Compound; Space group; Theory; Formation enthalpy [eV per atom]
orthorhombic LiZnInN₂; I2₁2₁2₁; DFT-HSE06; -0.1
triclinic Sn₄Si₂Se₃S₅; P1; r2SCAN+rVV10; -0.6
rhombohedral Ba₂SnWO₆; R3; DFT-r2SCAN; -2.5
rhombohedral ordered Mg₀.₅Zn₀.₅Se; R3m; r2SCAN+rVV10; -1.1
triclinic Ti₅V₂O₁₃; P1̄; r2SCAN+U; -3.1
orthorhombic CaCu₂O₃; Pmmn; r2SCAN+U+rVV10; -1.6
orthorhombic Cs₅GeBi₂As; Pnma; DFT-HSE06; -0.4
Hf4Si3AsTe4; Pmm2; DFT-r2SCAN; -0.8